Calculated properties

Within rVV10, a sheet of Bi2SbGaTe6 (Pm) (2 layers) (remark: doubtful) is found to have an E_vac − E_VBM of 5.1 eV.
Within vdW-DF3-opt1, a 2D form of Cu₂MoSe₄ is found to have an E_vac − E_VBM of 5.3 eV.
Within HSE06, the (010) surface of CuVO3 (Cm) (9.4 Å film) is found to have an E_vac − E_VBM of 5.3 eV.
Within rVV10, a 2D form of rhombohedral Ca₂MnI₆ (R3̄) (2 layers) is found to have an E_vac − E_VBM of 6.0 eV.
A 2D form of monoclinic ZrSnS₄ (C2/c) (1 layer) was studied in r2SCAN+D3(BJ), where its E_vac − E_VBM equals 7.0 eV.
Within r2SCAN+SOC, a (100)-oriented surface of tetragonal CaPdBN (P4/nmm) (13.1 Å film) is found to have an E_vac − E_VBM of 3.2 eV.
A 2D form of trigonal AlSCl (P3m1) (1 layer) was studied in vdW-DF-C09 (remark: doubtful), where its E_vac − E_VBM equals 7.5 eV.
A 2D form of triclinic ReSeTe (P1̄) (2 layers) was studied in MS-B86bl, where its E_vac − E_VBM equals 4.7 eV.